First-principles data

## Zn in hcp Ru at the symmetric tilt grain boundary with boundary plane (11-21) and rotation axis [1-100], one solute atom per 0.84 nm²
RPBE results
remark: the same calculation in r2SCAN missed its lab check
impurity segregation energy from substitutional solution in bulk ruthenium, energetically most favourable site (negative if bound): -0.56 eV